The point defect S_Te (site 2 of 3) in ordered CdSe0.25Te0.75 (space group No. 7) (1 in 12) was studied in DFT (r2SCAN), where its energy of substitution equals -0.41 eV. Within DFT (r2SCAN), the neutral point defect Va_La in SrLaRu2Si2 (space group No. 99) (24-atom cell) is found to have a mean density of states in a window of roughly ±0.4 eV centred on EF of 0.488 states/eV per atom. The (11-20) facet of KScS2 (space group No. 166) (9.5 Å film) was studied in DFT (r2SCAN), where its VBM depth below vacuum equals 4.66 eV. Within hybrid DFT (HSE06), PdN2O6 (space group No. 14) is found to have a theoretical smallest valence-to-conduction band gap at the same k-point of 3.550 eV. The point defect Co_Rh (12-fold site) in Rh3Al (space group No. 127) (1 in 24) was studied in PBEsol+SOC, where its mean density of states in a window of roughly ±0.4 eV centred on EF equals 0.926 states/eV per atom, its net spin magnetisation per cell equals 1.237 μ_B, its largest atomic spin magnetic moment equals 1.235 μ_B and its maximum absolute local orbital moment equals 0.110 μ_B. The neutral point defect La_i in Sr2LaRh (space group No. 8) (36-atom cell, from the pure elements) was studied in hybrid DFT (HSE06) (remark: doubtful: it includes the strain energy of another functional's geometry), where its ΔEf equals 1.09 eV. Within DFT-PBEsol, Zr4O (space group No. 148) is found to have a mean density of states in a window of roughly ±0.4 eV centred on EF of 0.699 states/eV per atom. Within DFT (r2SCAN), the neutral point defect Va_Mg (site 2 of 3) in Mg9LaY2 (space group No. 12) (36-atom cell) is found to have a mean outward NN displacement Δr around the defect of -0.078 angstrom and a largest displacement magnitude among host-lattice atoms of 0.176 angstrom. The (010) facet of Hf2NiP (space group No. 11) (3.6 Å film) was studied in DFT (LDA), where its mean density of states in a window of roughly ±0.2 eV centred on EF equals 1.085 states/eV per atom. LaHfP2 (space group R-3m) was studied in DFT-PBEsol, where its mean density of states in a window of roughly ±0.4 eV centred on EF equals 0.352 states/eV per atom. The (001) facet of TiSnS4 (space group No. 14) (6.1 Å film) was studied in DFT-PBEsol (remark: doubtful: the cells may differ in a second way, such as a distortion that only some of them made, so their differences needn't come from the stated change), where its electron affinity (EA) equals 4.45 eV. The (110) facet of La3Pt2Si4 (space group No. 12) (7.8 Å film) was studied in hybrid DFT (HSE06) (remark: doubtful: it includes the strain energy of another functional's geometry), where its surface formation energy equals 1.28 J m-2. The (001) facet of CaCo4Sn6 (space group No. 121) (9.3 Å film) was studied in mBEEF (remark: doubtful: it includes the strain energy of another functional's geometry), where its surface formation energy equals 1.08 J m-2. Within hybrid DFT (HSE06), a neutral Mn-on-Zr antisite in Sc3Zr3MnSb2 (space group P-62m) (27-atom cell) is found to have a mean density of states in a window of roughly ±0.4 eV centred on EF of 0.505 states/eV per atom, a DOS spin polarization near EF of 40.51 %, a net spin magnetisation per cell of 9.158 μ_B and a largest atomic spin magnetic moment of 4.310 μ_B. Within DFT (LDA), the point defect Pd_Ag in AgCuAl3 (space group No. 164) (1 in 8) is found to have a mean density of states in a window of roughly ±0.4 eV centred on EF of 0.298 states/eV per atom. Within hybrid DFT (HSE06), Au7Ag3 (space group No. 12) (remark: doubtful: it includes the strain energy of another functional's geometry) is found to have a heat of formation of -0.05 eV atom⁻¹.